{"compound": "α-cristobalite SiO2(101) with 4.9 single silanols per nm²", "system": "Mo(CO)6 adsorbed, 1.63 nm² cell", "method": "ωB97M-V//r²SCAN+rVV10", "remark": "not checked against measurements", "adsorption energy for molecular (undissociated) adsorption, negative if favourable [eV]": -0.57}
{"compound": "Si(100)-(2×1) surface with one NH₂ and one H per dimer and all NH₂ groups aligned on one side of the row", "system": "tricarbonyl(trimethylenemethane)ruthenium adsorbed, 1.18 nm² cell", "method": "ωB97M-V//r²SCAN+rVV10", "remark": "not checked against measurements", "adsorption energy for molecular (undissociated) adsorption, negative if favourable [eV]": -0.54}
{"compound": "bare TiN(100)", "system": "bis(ethylcyclopentadienyl)ruthenium adsorbed on a full inhibitor layer of iodoethane (bound by EtI → C2H5* + I*; 1.7 per nm²), less one molecule per cell,, 1.78 nm² cell", "method": "optB88-vdW//r²SCAN+rVV10", "remark": "not checked against measurements", "adsorption energy for molecular (undissociated) adsorption, negative if favourable [eV]": -1.62}
{"compound": "Cl-terminated monoclinic HfO₂(-111) (2.3 terminal and 6.9 bridging Cl nm⁻²)", "system": "tricarbonyl(2,3-dimethylbutadiene)ruthenium adsorbed, 1.31 nm² cell", "method": "ωB97M-V//r²SCAN+rVV10", "remark": "not checked against measurements; includes the strain of a crowded layer", "adsorption energy for molecular (undissociated) adsorption, negative if favourable [eV]": -0.70}
{"compound": "clean (110) facet of W", "system": "HfCl4 adsorbed on a full inhibitor layer of octylphosphonic acid (bound by OctPO3H2 → PC8H18O3* + ½ H2; 5.4 per nm²), less one molecule per cell,, 1.48 nm² cell", "method": "optB88-vdW//r²SCAN+rVV10", "remark": "not checked against measurements; the reference layer relaxed to a lower form", "adsorption energy for molecular (undissociated) adsorption, negative if favourable [eV]": -0.50}
{"compound": "bare Ru(0001)", "system": "tetrakis(ethylmethylamido)hafnium adsorbed on a full inhibitor layer of pyridine (bound by pyridine → pyridine*; 2.5 per nm²), 1.57 nm² cell", "method": "optB88-vdW//r²SCAN+rVV10", "remark": "not checked against measurements", "adsorption energy for molecular (undissociated) adsorption, negative if favourable [eV]": -1.15}
{"compound": "clean (111) facet of Cu", "system": "trihydrido(trimethylamine)aluminium adsorbed on a full inhibitor layer of butanethiol (bound by BuSH → C4H9S* + ½ H2; 6.1 per nm²), less one molecule per cell,, 1.48 nm² cell", "method": "r²SCAN+rVV10", "remark": "not checked against measurements; it binds more strongly between the inhibitors", "adsorption energy for molecular (undissociated) adsorption, negative if favourable [eV]": -0.40}
{"compound": "bare Mo(110)", "system": "(tert-butylimido)tris(dimethylamido)tantalum adsorbed on a full inhibitor layer of butanethiol (bound by BuSH → C4H9S* + ½ H2; 5.9 per nm²), less one molecule per cell,, 1.54 nm² cell", "method": "r²SCAN+rVV10", "remark": "not checked against measurements; its electronic state is in doubt", "adsorption energy for molecular (undissociated) adsorption, negative if favourable [eV]": -0.67}
{"compound": "amorphous Al2O3 with 7.2 OH per nm²", "system": "bis(acetylacetonato)dioxomolybdenum adsorbed on a full inhibitor layer of aniline (bound by aniline + OH* → C6H6N* + H2O; 4.5 per nm²), 1.11 nm² cell", "method": "r²SCAN+rVV10", "remark": "not checked against measurements; crowded by its periodic images; one patch of a glass that a learned potential made; the slab has a lower form", "adsorption energy for molecular (undissociated) adsorption, negative if favourable [eV]": -0.83}